Simulation summary

* ZnO (zinc(II) oxide), H in an interstitial position, charge +1, C3v symmetry, local vibrational mode: the highest of 3, mainly a stretch of O-H: HSE06 at r2SCAN's lattice harmonic wavenumber 3844 cm^-1
* Cl-loss channel forming V(SiH3)Cl2⁻ in DEA to gaseous V(SiH3)Cl3: B2GP-PLYP-D3(BJ)//ωB97X-D3(BJ) (remark: not checked against measurements; spin-contaminated) reaction threshold energy from thermochemistry at 0 K 0.66 eV
* gaseous WOF3I: ωB97X-D3(BJ) electric dipole magnitude 1.15 D
* GaN(0001) with 75% OH and 25% H2O on the top-layer Ga sites, C atom (in C3H9Si; bonded to 3 H and Si; one of 3 alike) of the adsorbed product of the step O-H* + SiMe3(NMe2) → O-SiMe3* + HNMe2, coverage 0.95 per nm²: r2SCAN on r2SCAN+rVV10 geometries (remark: the slab has an unscreened polarization field; the surface is metastable, as it has a lower form; the product may have lower forms) ground-state QTAIM charge of C -0.74 e, final-state partial charge on C from Bader analysis, including the charge of the core hole -1.40 e, Bader electrons gained by the adsorbate upon core-hole creation (overestimates the charge transfer) 0.09, range of initial-state C 1s core-level shifts among like atoms (max − min) 0.34 eV
* bare NiSi(010), in the setting Pnma, whose b is the shortest axis, surface Si atom (bonded to 4 Ni and Si, and to O of the adsorbate; 0.1 Å above the adsorbate-free surface's top heavy atom) beside reacted SOCl2 (split into OS (on Ni and Si) and 2 × Cl (on Si)), coverage 0.89 per nm²: r2SCAN on r2SCAN+rVV10 geometries (remark: the thin slab distorts; the surface is metastable, as it has a lower form; other products may be lower) ground-state QTAIM charge of Si 1.04 e, final-state partial charge on Si from Bader analysis, including the charge of the core hole 0.40 e
* intermediate in the aqueous cleavage of the Si-Si bond of SiH(SiH3)2-SiH3 (a cluster model of silicon) by HF with H3O⁺, 3 further explicit waters, etchant at 1 mol/L, its parts already together, associative path; at this point: adduct: ωB97M-V/SMD//B3LYP-D4 Si-Si WBO (bond to leaving group) 0.75, intrinsic atomic orbital (IAO) charge on the Si center 0.45 e, q_IAO(leaving Si) 0.15 e, Wiberg index of the Si–F bond just formed 0.34
* cleavage of the Si–Si bond in the Si cluster model Si(OH)3-SiH3 by HF in water, 4 further explicit waters, etchant at 1 mol/L, associative path: DLPNO-CCSD(T)/CBS//B3LYP-D4 plus ωB97M-V/SMD solvation (remark: this method missed its lab check) G_rel of the product complex (25 °C, reference: infinitely separated reactants) -116.5 kJ/mol
* single ruthenium adatom on Cu(111) whose surface layer is a quarter Ag: transition-state theory on PBEsol with r2SCAN+rVV10's prefactor (remark: not checked against measurements; the added element's arrangement is assumed; the prefactor is assumed, and may be tenfold off) adatom-surface atom exchange rate per path at 25 °C 0.0092 s⁻¹, adatom-surface atom exchange rate per path at 100 °C 7.5 s⁻¹, adatom-surface atom exchange rate per path at 250 °C 16000 s⁻¹, adatom-surface atom exchange rate per path at 400 °C 1.1e+06 s⁻¹
* Si4O5N2 (amorphous), one H2 molecule, at one cell's bottleneck, in a ring of 7 Si, 3 N and 4 O atoms, centred 2.22 Å from the nearest atom of the undisturbed glass, closest contact H to O 2.25 Å: PBE0-D3(BJ) on r2SCAN+rVV10 geometries (remark: not checked against measurements; a learned potential made the glass) permeation barrier (highest point on the lowest-barrier path through the glass, relative to the free gas) 0.20 eV, Ea for diffusion (highest transition state on the easiest route through the glass vs. the most stable site) 0.34 eV
* Si (silicon), pair made of substitutional Ga and substitutional Ga, charge -1, spin 1/2, about D3d symmetry, nucleus: Si with 4 Si at 2.35 to 2.36 Å, 3.75 Å from the atom with the most spin, mean of 6 alike: r2SCAN on HSE06 geometries (remark: the isotropic part lacks core polarization) isotropic hyperfine interaction with the ²⁹Si nucleus -21.0 MHz, b(²⁹Si) (A∥ = a + 2b) -4.03 MHz
* aqueous conversion of [VO2(C3H2O4)(H2O)]⁻ (distorted trigonal bipyramidal, singlet, ligand bound by 2 carboxyl O) to [VO2(C3H3O4)(OH)]⁻ (tetrahedral, singlet, ligand bound by 1 carboxyl O, protonated at carboxyl O), balanced by liquid water; ligand, in any protonation state: malonate: LC-ωPBE-D3(BJ)/SMD//B3LYP-D4 with no outer waters (remark: not checked against measurements) standard Gibbs energy change (ΔG°, 25 °C) -1.4 kJ/mol
* SiOCH model surface of methylated a-SiO2 (2.8 Si-CH3/nm², 1.4 OH/nm²), reaction OH* + EtOH → OEt* + H2O (EtOH = ethanol), 1.45 nm² cell: r2SCAN+rVV10 (remark: one patch of a glass that a learned potential made; the slab may have a lower form) Bader charge of the reacting Si atom at the transition state 3.35 e, Bader charge of the reacting H atom at the transition state 0.64 e